DFT results

[r²SCAN+rVV10] a-HfO2 with a surface OH coverage of 6.7 per nm², reaction iPrOH → OiPr* + H* (by O-H scission; iPrOH = isopropanol), cell footprint 1.19 nm² (remark: one patch of a glass that a learned potential made): d_TS(H–O) of the bond formed in the reaction = 1.24 Å, d_TS(O–Hf) of the bond formed in the reaction = 2.21 Å, d_TS(O–H) of the bond cleaved in the reaction = 1.18 Å, lower bound on the saddle-point imaginary frequency = 590 cm-1
[r²SCAN-D4/SMD//B3LYP-D4] HF2⁻-mediated Si–N bond breaking in the Si(NH2)2F-NHSiH3 cluster model of silicon nitride in water, extra explicit waters: 6, etchant: 1 M, mechanism: associative (remark: this method missed its lab check): G_rel of the reactant complex (RC) at 25 °C, with the infinitely separated reactants set to zero = 20.7 kJ/mol, ΔG_TS1 relative to the sum of the isolated reactants (Si–F bond making, T = 25 °C) = 36.6 kJ/mol, Gibbs free energy of the first intermediate (adduct) relative to the separated reactants at 25 °C = -33.6 kJ/mol, relative Gibbs energy of the adduct INT2 (25 °C, separated reactants as zero) = 13.4 kJ/mol, TS3 free energy referenced to the free reactants (H transfer, 25 °C) = 13.1 kJ/mol, Gibbs free energy of the third intermediate (adduct) relative to the separated reactants at 25 °C = -0.8 kJ/mol
[r2SCAN] stack of monoclinic HfO2(001) between Ti3AlC(001) electrodes, the stack's interface 1 (remark: one small model of the interface): number of Al-Hf bonds per unit area across the electrode/oxide interface = 3.0 per nm², average Al-Hf bond length at the electrode/oxide interface, from electrode to oxide = 3.10 Å, number of Al-O bonds per unit area across the electrode/oxide interface = 2.3 per nm², average Al-O bond length at the electrode/oxide interface, from electrode to oxide = 1.91 Å, number of Ti-O bonds per unit area across the electrode/oxide interface = 6.8 per nm², average Ti-O bond length at the electrode/oxide interface, from electrode to oxide = 2.12 Å
[a mean-field microkinetic model on optB88-vdW//rev-vdW-DF2 (worse than guessing on published processes)] thermally driven ALD of TiSi2 on the silicon-terminated (021) plane of its C49 polymorph (cell edges b > c > a), dosing TiCl4 and then SiH3N(CH3)2, doses: 10 Pa for 2 s then 100 Pa for 10 s, with 5 s purges (remark: this model missed its lab check; no growth of TiSi2, with solid C favoured; that may be false, as this functional puts deposition too far uphill): net Si growth per cycle at 100 °C = 0.00 atoms/nm², net Ti growth per cycle at 100 °C = 0.00 atoms/nm², net Si growth per cycle at 200 °C = 0.00 atoms/nm², net Ti growth per cycle at 200 °C = 0.00 atoms/nm², net Si growth per cycle at 300 °C = 0.00 atoms/nm², net Ti growth per cycle at 300 °C = 0.00 atoms/nm²
[ωB97M(2)//PBE0-D3(BJ)] the gas-phase reaction In(NEt2) → In(NHEt) + C2H4 (remark: not checked against measurements): molar enthalpy of reaction, Δ_rH_m, at 298 K = 84.6 kJ/mol
[r²SCAN+rVV10//rev-vdW-DF2] loss of one H atom from adsorbed CH2OH to the Ir(111) surface, leaving CHOH* and H* (remark: not checked against measurements): energy of reaction with all species adsorbed separately = -0.33 eV
[HSE06 on r²SCAN geometries] amorphous mixed oxide of indium, gallium and zinc in the atomic proportions 2:1:1, O atom (bonded to 1 In and 3 Zn at 1.98 to 2.12 Å), pristine structure from quench run 6 (remark: such values missed their lab check; a learned potential made the glass): ¹⁷O quadrupolar coupling constant C_Q = -1.98 MHz
[r²SCAN molecular dynamics] initially bare Si(100), with buckled dimers (p(2×2)), after adding 13.5 F per nm², one impact of a neutral 25 eV Ar atom, incident along the normal, aimed at a point 0.1 Å from the middle of the widest gap between the top atoms, on a line that passes 1.44 Å from F 0.5 Å below the top and 0.89 Å from Si 3.5 Å below the top, slab at 0 K, depths below the host's highest atom, negative above it (remark: one trajectory, not a mean): kinetic energy (KE) of the substrate atoms at a simulation time of 672.5 fs = 4.18 eV